* wurtzite GaN (P63mc), Mn on Ga's site next to Sc on Ga's site, charge +2, spin 1, about Cs symmetry, nucleus: Ga with 4 N at 1.92 to 2.06 Å, 3.27 Å from the atom with the most spin, mean of 2 alike: HSE06 hybrid DFT C_Q(⁶⁹Ga) 31.9 MHz, EFG asymmetry parameter η 0.17, Voronoi atomic spin population ρ 0.007 electrons, net s-electron spin within the atom's projector augmented-wave sphere 0.003 electrons, N_p↑ − N_p↓ in the atom's PAW sphere 0.005 electrons